r²SCAN+rVV10 gives RbHgAsSe3 (space group P21/m) a modulus of the arsenic nuclear quadrupole coupling e²Qq/h of 91.8 MHz and a highest ν_NQR(As) of 46.2 MHz.

r2SCAN predicts that tetragonal InYCa2O (space group P4/mmm, No. 123) has a modulus of the oxygen nuclear quadrupole coupling e²Qq/h of 0.792 MHz and a highest ν_NQR(O) of 0.238 MHz.

r²SCAN+rVV10 predicts that monoclinic ZrRb2Te3 (space group C2/c, No. 15) has a modulus of the zirconium nuclear quadrupole coupling e²Qq/h of 10.7 MHz and a highest ν_NQR(Zr) of 3.15 MHz.

r2SCAN gives tetragonal Co2HfMg (space group P4/mmm, No. 123) a modulus of the hafnium nuclear quadrupole coupling e²Qq/h of 1077 MHz, a highest ν_NQR(Hf) of 231 MHz, a cobalt electric field gradient (V_zz) of -1.02 ×10²¹ V/m², an EFG asymmetry parameter η at the Co site of 0.00, a modulus of the cobalt nuclear quadrupole coupling e²Qq/h of 10.4 MHz and a highest ν_NQR(Co) of 2.22 MHz.

r2SCAN gives tetragonal Pd4Sr2Ge3As (space group P-4m2, No. 115) a modulus of the arsenic nuclear quadrupole coupling e²Qq/h of 85.2 MHz and a highest ν_NQR(As) of 42.6 MHz.

r2SCAN gives tetragonal AlGa4Ag3La2 (space group P-4m2, No. 115) a modulus of the aluminum nuclear quadrupole coupling e²Qq/h of 5.23 MHz and a highest ν_NQR(Al) of 1.57 MHz.

r2SCAN gives rhombohedral ZrScB24 (space group R-3m, No. 166) a modulus of the zirconium nuclear quadrupole coupling e²Qq/h of 0.754 MHz and a highest ν_NQR(Zr) of 0.226 MHz.

r2SCAN predicts that orthorhombic Au2NiLa (space group Cmcm, No. 63) has a modulus of the nickel nuclear quadrupole coupling e²Qq/h of 20.5 MHz and a highest ν_NQR(Ni) of 10.3 MHz.

r²SCAN+rVV10 gives NaInTaCl6 (space group P-31c) a modulus of the indium nuclear quadrupole coupling e²Qq/h of 23.3 MHz, a highest ν_NQR(In) of 3.70 MHz, a tantalum electric field gradient (V_zz) of 25.1 ×10²¹ V/m², an EFG asymmetry parameter η at the Ta site of 0.07, a modulus of the tantalum nuclear quadrupole coupling e²Qq/h of 1921 MHz and a highest ν_NQR(Ta) of 411 MHz.

r2SCAN gives Cr2Mn3Ga (space group P4/mmm) a modulus of the gallium nuclear quadrupole coupling e²Qq/h of 13.9 MHz and a highest ν_NQR(Ga) of 6.97 MHz.

r2SCAN gives Ba2PdGa7 (space group P-4m2) a modulus of the palladium nuclear quadrupole coupling e²Qq/h of 60.5 MHz and a highest ν_NQR(Pd) of 18.2 MHz.

r2SCAN predicts that BaCa2Ga2Ge2 (space group Immm) has a modulus of the calcium nuclear quadrupole coupling e²Qq/h of 0.675 MHz, a highest ν_NQR(Ca) of 0.144 MHz, a gallium electric field gradient (V_zz) of -0.78 ×10²¹ V/m², an EFG asymmetry parameter η at the Ga site of 0.20, a modulus of the gallium nuclear quadrupole coupling e²Qq/h of 3.22 MHz and a highest ν_NQR(Ga) of 1.62 MHz.

r²SCAN+rVV10 predicts that monoclinic MgBa2Br6 (space group P21/c, No. 14) has a modulus of the magnesium nuclear quadrupole coupling e²Qq/h of 3.19 MHz and a highest ν_NQR(Mg) of 0.855 MHz.

r2SCAN gives monoclinic Mo2GaNaO8 (space group C2/c, No. 15) a modulus of the gallium nuclear quadrupole coupling e²Qq/h of 11.4 MHz, a highest ν_NQR(Ga) of 5.74 MHz, a molybdenum electric field gradient (V_zz) of 4.98 ×10²¹ V/m², an EFG asymmetry parameter η at the Mo site of 0.41, a modulus of the molybdenum nuclear quadrupole coupling e²Qq/h of 2.65 MHz and a highest ν_NQR(Mo) of 0.770 MHz.

r2SCAN predicts that V2AuAl (space group P4/mmm) has a modulus of the aluminum nuclear quadrupole coupling e²Qq/h of 6.07 MHz and a highest ν_NQR(Al) of 1.82 MHz.

r2SCAN predicts that Ti4VH10 (space group I4/m) has a modulus of the vanadium nuclear quadrupole coupling e²Qq/h of 1.06 MHz and a highest ν_NQR(V) of 0.226 MHz.

r2SCAN gives monoclinic Ga2Cu2Se3S (space group C2, No. 5) a modulus of the gallium nuclear quadrupole coupling e²Qq/h of 1.78 MHz, a highest ν_NQR(Ga) of 0.957 MHz, a sulfur electric field gradient (V_zz) of -7.19 ×10²¹ V/m², an EFG asymmetry parameter η at the S site of 0.87, a modulus of the sulfur nuclear quadrupole coupling e²Qq/h of 12.1 MHz and a highest ν_NQR(S) of 6.75 MHz.

r2SCAN gives orthorhombic GaZnPtIr (space group Pmmm, No. 47) a modulus of the gallium nuclear quadrupole coupling e²Qq/h of 14.8 MHz and a highest ν_NQR(Ga) of 7.46 MHz.

r²SCAN+rVV10 predicts that La2GeBi (space group Cmcm) has a modulus of the bismuth nuclear quadrupole coupling e²Qq/h of 18.7 MHz and a highest ν_NQR(Bi) of 3.11 MHz.

r²SCAN+rVV10 gives tetragonal ZnBaAs2 (space group I4/mmm, No. 139) a modulus of the zinc nuclear quadrupole coupling e²Qq/h of 2.70 MHz and a highest ν_NQR(Zn) of 0.809 MHz.

r2SCAN gives Sc2Mn2Zn15 (space group R-3m) a modulus of the manganese nuclear quadrupole coupling e²Qq/h of 3.38 MHz and a highest ν_NQR(Mn) of 1.01 MHz.

r2SCAN gives tetragonal Rh2TaSc (space group P4/mmm, No. 123) a modulus of the tantalum nuclear quadrupole coupling e²Qq/h of 87.9 MHz, a highest ν_NQR(Ta) of 18.8 MHz, a rhodium electric field gradient (V_zz) of 3.72 ×10²¹ V/m² and an EFG asymmetry parameter η at the Rh site of 0.00.

r2SCAN predicts that cubic Al2IrTi3N (space group Fd-3m, No. 227) has a modulus of the aluminum nuclear quadrupole coupling e²Qq/h of 2.03 MHz, a highest ν_NQR(Al) of 0.610 MHz, a nitrogen electric field gradient (V_zz) of -0.50 ×10²¹ V/m², an EFG asymmetry parameter η at the N site of 0.00, a modulus of the nitrogen nuclear quadrupole coupling e²Qq/h of 0.246 MHz and a highest ν_NQR(N) of 0.184 MHz.

r2SCAN predicts that orthorhombic AuPtCaSr (space group Amm2, No. 38) has a modulus of the calcium nuclear quadrupole coupling e²Qq/h of 1.10 MHz and a highest ν_NQR(Ca) of 0.225 MHz.

r2SCAN gives NbMnIr2 (space group P4/mmm) a modulus of the manganese nuclear quadrupole coupling e²Qq/h of 6.26 MHz and a highest ν_NQR(Mn) of 1.88 MHz.

r²SCAN+rVV10 gives orthorhombic HgCaBaSb2 (space group Cmc21, No. 36) a modulus of the calcium nuclear quadrupole coupling e²Qq/h of 1.19 MHz and a highest ν_NQR(Ca) of 0.253 MHz.

r2SCAN gives tetragonal Al2Pd9Hf (space group P4/mmm, No. 123) a modulus of the aluminum nuclear quadrupole coupling e²Qq/h of 0.145 MHz and a highest ν_NQR(Al) of 0.044 MHz.

r2SCAN predicts that rhombohedral MgSrPH (space group R-3m, No. 166) has a modulus of the hydrogen nuclear quadrupole coupling e²Qq/h of 0.0012 MHz and a highest ν_NQR(H) of 0.0009 MHz.

r2SCAN gives orthorhombic CoHfGe (space group Pnma, No. 62) a modulus of the cobalt nuclear quadrupole coupling e²Qq/h of 38.8 MHz, a highest ν_NQR(Co) of 7.47 MHz, a germanium electric field gradient (V_zz) of -3.64 ×10²¹ V/m², an EFG asymmetry parameter η at the Ge site of 0.82, a modulus of the germanium nuclear quadrupole coupling e²Qq/h of 17.2 MHz and a highest ν_NQR(Ge) of 2.71 MHz.

r2SCAN gives tetragonal AlTiHf2N (space group P4/mmm, No. 123) a modulus of the titanium nuclear quadrupole coupling e²Qq/h of 60.5 MHz, a highest ν_NQR(Ti) of 13.0 MHz, an aluminum electric field gradient (V_zz) of -0.51 ×10²¹ V/m², an EFG asymmetry parameter η at the Al site of 0.00, a modulus of the aluminum nuclear quadrupole coupling e²Qq/h of 1.82 MHz and a highest ν_NQR(Al) of 0.547 MHz.

r2SCAN gives Ra3SrBi2O9 (space group P-3m1) a modulus of the bismuth nuclear quadrupole coupling e²Qq/h of 152 MHz and a highest ν_NQR(Bi) of 25.3 MHz.

r²SCAN+U+rVV10 gives orthorhombic CrIn2CsCl6 (space group Pmn21, No. 31) a modulus of the indium nuclear quadrupole coupling e²Qq/h of 64.9 MHz, a highest ν_NQR(In) of 10.6 MHz, a chromium electric field gradient (V_zz) of 1.89 ×10²¹ V/m², an EFG asymmetry parameter η at the Cr site of 0.07, a modulus of the chromium nuclear quadrupole coupling e²Qq/h of 6.84 MHz and a highest ν_NQR(Cr) of 3.42 MHz.